Task: estimate the r2SCAN + transition-state theory with r2SCAN vibrations result for the Si adatom on Si-terminated MnP-type RhSi(011) (ideal cut, lowest-energy termination) (remark: this method missed its lab check on pure metals' adatoms).
Answer: log10 D_defect (cm²/s) at 300 °C, ⊥ [100] -9.8, log₁₀ δD (surface mass transport, cm³/s, 100 °C, across [100], stoichiometric) -26.5, log₁₀ δD (surface mass transport, cm³/s, 300 °C, across [100], stoichiometric) -20.8 and log₁₀ δD (surface mass transport, cm³/s, 400 °C, across [100], stoichiometric) -19.2

Q: What does rev-vdW-DF2 give for Ni_6 cluster on monolayer MoSe₂ (lowest-energy isomer identified, without surface reaction) (remark: the same calculation in r2SCAN+rVV10 missed its lab check; the program warned about an electronic state)?
A: The per-atom atomisation energy of the adsorbed cluster into gas-phase atoms, leaving the clean slab is 3.17 eV.

Task: estimate the scalar-relativistic r2SCAN result for a free pair of neutral calcium and rhodium atoms (lowest electronic state found, head-on collision, vs. center-of-mass energy) (remark: not checked against measurements).
Answer: minimum interatomic separation R_min in a collision at 1000 eV 0.581 angstrom and minimum interatomic separation R_min in a collision at 3000 eV 0.3978 angstrom

Task: estimate the r²SCAN result for AlNi [Pm3̄m] (shear plane (110), shear direction [11̄1], remaining stresses zero).
Answer: strain energy at 1.4% shear strain 0.4 meV atom⁻¹, strain energy at 3.5% shear strain 2.4 meV atom⁻¹, strain energy at 7% shear strain 9.1 meV atom⁻¹, strain energy at 10.5% shear strain 19.6 meV atom⁻¹, strain energy at 14% shear strain 33.2 meV atom⁻¹ and strain energy at 17.5% shear strain 48.9 meV atom⁻¹

Q: What does ωB97M-V//ωB97X-D3(BJ) give for gaseous SiH2(dmp) (name: (3-dimethylaminopropyl)dihydridosilicon) (remark: not checked against measurements)?
A: The adiabatic electron affinity (EA_a) is 1.22 eV.

Task: estimate the ωB97M-V//ωB97X-D3(BJ) result for the removal of one iodine atom from an isolated RhI(CO)₃ molecule to leave Rh(CO)₃ (remark: not checked against measurements).
Answer: bond dissociation energy at 0 K 2.67 eV

Q: What does ωB97M-V//r2SCAN+rVV10 with a CCSD(T) cluster correction give for the etch step (*CH2)(*O)2SiF + H(g) → (*O)2SiF• + *CH3 (H• breaking the Si-C back bond, from the C side; CH2 in place of one of the site's O neighbours) on α-cristobalite SiO₂(101) with 4.9 Q3 silanols per nm² (1.63 nm^2 surface supercell) (remark: not checked against measurements)?
A: The adsorption energy before reaction (negative if bound) is 0.01 eV.

Q: What does HSE06 (partly with r2SCAN force constants) + T-matrix and Boltzmann transport give for the Mg_In defect in bixbyite In₂O₃ (1 × 10²⁰ cm⁻³ defects in the +1 charge state on C2 indium sites, excluding phonon scattering by free carriers) (remark: the same calculation in r2SCAN missed its lab check on dopants that give free carriers)?
A: The mean inverse phonon lifetime at 0.5 THz from the defect mass difference alone is 0.0089 ns⁻¹, the mean inverse phonon lifetime at 1 THz from the defect mass difference alone is 0.13 ns⁻¹, the mean inverse phonon lifetime at 1.5 THz from the defect mass difference alone is 0.63 ns⁻¹, the mean inverse phonon lifetime at 2 THz from the defect mass difference alone is 1.9 ns⁻¹, the mean inverse phonon lifetime at 3 THz from the defect mass difference alone is 9.1 ns⁻¹ and the mean inverse phonon lifetime at 4 THz from the defect mass difference alone is 32 ns⁻¹.

Task: estimate the r2SCAN ΔSCF on r2SCAN+rVV10 geometries result for a surface O atom (bonded to 3 Al, and to Mg of the adsorbate; 0.1 Å below the adsorbate-free surface's top heavy atom; one of 3 alike) beside intact adsorbed MgCp2 on bare α-Al2O3(0001) (coverage 0.73 per nm²) (remark: its lab check passed, but had no case like this; partly dissociated, with a bond stretched by over 18%).
Answer: O 1s XPS binding energy referred to the vacuum level of the surface before adsorption and calibrated to a single measured peak 535.58 eV, O 1s binding energy shift relative to the substrate peak 0.24 eV, initial-state term of ΔE_B(O 1s) relative to the substrate line 0.10 eV and final-state contribution to the O 1s core-level shift relative to the substrate peak 0.14 eV

Task: estimate the PW6B95-D3(BJ)//ωB97X-D3(BJ) result for the reactant complex of the gas-phase abstraction MoH2Cp2 + CH3 → MoHCp2 + CH4 (multiplicity = 2) (remark: not checked against measurements).
Answer: relative enthalpy at 298 K (vs. separated reactants) -5.2 kJ mol⁻¹

Task: estimate the r2SCAN molecular dynamics result for the recoil ejection of H from the surface of bare p(2×2) buckled-dimer (100) surface of silicon modified by adding 0.8 HF per square nanometer (H coordinated to 1 Si of the surface and sitting 0.07 Å below the top atom, one run after a 3.666 eV kick straight out along the normal, lateral cell area 1.18 nm², 0 K).
Answer: net potential-energy increase ΔE_p after 2.15 fs 1.10 eV, net potential-energy increase ΔE_p after 4.98 fs 2.47 eV, net potential-energy increase ΔE_p after 9.26 fs 3.09 eV and net potential-energy increase ΔE_p after 15.41 fs 3.35 eV

Task: estimate the ωB97M(2)//PBE0-D3(BJ) result for the gas-phase reaction RuF3 + SiH4 → RuHF2 + SiH3F (remark: not checked against measurements).
Answer: ΔH(298 K) of reaction -155.9 kJ mol⁻¹

Q: What does B2GP-PLYP-D3(BJ)//ωB97X-D3(BJ) give for the gas-phase dissociation MoCp(allyl)(CO) → Mo(allyl)(CO) + Cp (remark: not checked against measurements; a ground state's spin is unsure; spin-contaminated)?
A: The bond dissociation energy at 0 K is 4.83 eV.

Q: What does PBEsol give for a free-standing 0.73 nm diameter [111] nanowire of Pt [Fm-3m] (19 atoms per repeat, 300 K, current along the wire) (remark: not checked against measurements)?
A: The ballistic conductance is 6.55 G₀, the Sharvin conductance per unit cross section G_Sh/A is 1.21 ×10¹⁵ S/m², the ratio of ballistic conductance per cross-sectional area to that of the bulk is 0.572, the ratio of electrical conductivity to that of the bulk for a common constant relaxation time is 0.407 and the ratio of majority-spin to total ballistic conductance is 55 %.

Q: What does scalar-relativistic Hartree-Fock give for a free pair of neutral sodium and ruthenium atoms (lowest potential curve found, separated-atom asymptote set to zero) (remark: not checked against measurements)?
A: The two-body interaction energy at 0.5 Å separation is 958.5 eV, the two-body interaction energy at 0.6 Å separation is 527.2 eV, the two-body interaction energy at 0.7 Å separation is 313.9 eV, the two-body interaction energy at 0.8 Å separation is 198.5 eV, the two-body interaction energy at 0.9 Å separation is 130.3 eV and the two-body interaction energy at 1 Å separation is 86.54 eV.

Task: estimate the HSE06 result for polar orthorhombic (Pca21) HfO₂ with Pr on 6.25% of the cation sites and compensating vacancies on 1.56% of the O sites (relaxed lattice parameters and positions (zero stress), one Hf₃₀Pr₂O₆₃ SQS, no configurational averaging) (remark: not checked against measurements; 4f levels left out).
Answer: theoretical energy band gap (counting any defect levels) 5.0 eV

Task: estimate the rev-vdW-DF2 result for CH₃N(CH₂)CH₃(a) → CH₃N(CH)CH₃(a) + H(a) on CoAl(110)-Al/Co.
Answer: d_TS(C-H), breaking bond 1.64 angstrom, ν‡ (magnitude of the imaginary frequency, fixed slab) 749 cm⁻¹, net Bader charge of the adsorbate at the transition state -0.71 e and ΔE_ZPE‡ for the forward reaction -0.11 eV

Q: What does ωB97M-V//ωB97X-D3(BJ) give for gaseous YCl2(OMe) (name: dichloro(methoxo)yttrium)?
A: The O 2p weight in the hole orbital created by vertical ionization is 65 %, the Cl 3p weight in the hole orbital created by vertical ionization is 13 %, the H 1s weight in the hole orbital created by vertical ionization is 12 %, the C 2p weight in the hole orbital created by vertical ionization is 6 % and the r_rms (ionized orbital, vertical ionization) is 1.9 angstrom.

Q: What does LAK on r2SCAN geometries give for the 24 In atoms in a-InGaZnO₄ (cooling rate 3 K/ps) (defect-free, melt-quenched sample 3) (remark: such values missed their lab check, which had only other elements; a learned potential made the glass)?
A: The mean absolute ¹¹⁵In quadrupolar coupling constant C_Q over all sites is 201 MHz, the magnitude of the ¹¹⁵In quadrupole coupling constant C_Q averaged over the 9 atoms with 5 O nearest neighbors is 202 MHz and the magnitude of the ¹¹⁵In quadrupole coupling constant C_Q averaged over the 14 atoms with 6 O nearest neighbors is 193 MHz.

Q: What does r2SCAN+rVV10 give for Mo ad-cluster of 5 atoms on Ru(0001) (lowest-energy isomer identified, without surface reaction) (remark: this method missed its lab check)?
A: The E_b = [n E_adatom/slab − E_cluster/slab − (n − 1) E_slab]/n is 0.05 eV, the energy required to detach a single atom from the cluster onto the bare surface as an isolated adatom is 0.29 eV, the E_f/atom, referenced to the bulk metal is 0.88 eV, the per-atom atomisation energy of the adsorbed cluster into gas-phase atoms, leaving the clean slab is 5.10 eV and the E_frag (3 + 2 atoms, fragments adsorbed) is 0.52 eV.

Q: What does transition-state theory on r2SCAN+rVV10 give for the reaction [C5H7O2]* + Hf(NMe2)4 → NMe2* + [C5H7O2]Hf(NMe2)3* (Hf(NMe2)4 = tetrakis(dimethylamido)hafnium) at a full inhibitor layer of acetylacetone (enol) (bound by Hacac + OH* → C5H7O2* + H2O; 3.1 per nm²) on a-Ta₂O₅ (4.7 OH/nm²) (1.27 nm² supercell, gas pressure 10 Pa) (remark: not checked against measurements; an unconfirmed saddle; one patch of a glass that a learned potential made; the slab has a lower form; with estimated vibrations)?
A: The log10 A (s⁻¹), reaction from the adsorbed state, 250 °C is 8.5 and the log10 of the surface reaction rate constant relative to the adsorbed state, k in s⁻¹, T = 250 °C is -8.6.

Q: What does RPBE on r2SCAN geometries give for 1/6[112̄](111) slip in Al [Fm3̄m] (second-layer slip adjacent to an intrinsic SF, as for deformation twinning) (remark: not checked against measurements)?
A: The unstable stacking fault energy γ_usf relative to the perfect crystal, relaxed only along the fault normal is 203 mJ/m² and the GSFE at full slip relative to the perfect crystal, out-of-plane relaxation only is 112 mJ/m².

Task: estimate the optB88-vdW//rev-vdW-DF2 result for I2 adsorbed on Si-terminated NiSi2(111) (remark: the same calculation in rev-vdW-DF2 missed its lab check on binding energies).
Answer: ΔG_ads (harmonic approximation, 200 °C, 10 Pa) 0.17 eV, ΔG_ads (harmonic approximation, 300 °C, 10 Pa) 0.39 eV and ΔG_ads (harmonic approximation, 400 °C, 10 Pa) 0.62 eV

Task: estimate the PBEsol result for Cl at the Mo(110)/TiN(001) coincidence interface (area per solute 0.84 nm², supercell with 12:10 surface cells, rotation angle 26.2°, in-plane strains in TiN of -1.9% and -4.1%) (remark: the same calculation in r2SCAN missed its lab check; an idealized interface, with no sites tried inside the TiN; the fracture surfaces are metastable).
Answer: change in Griffith work of interfacial separation per solute atom (Rice-Wang, negative if embrittling), solute on the TiN fracture surface -2.59 eV